1. Ni3Cu3Al2 (space group P3m1): revTPSS (remark: doubtful: it includes the strain energy of another functional's geometry) formation energy 0.0 eV per atom
2. Br$_{6}$CsK$_{4}$Rb (space group C2/m, no. 12): r2SCAN meta-GGA formation energy -2.1 eV per atom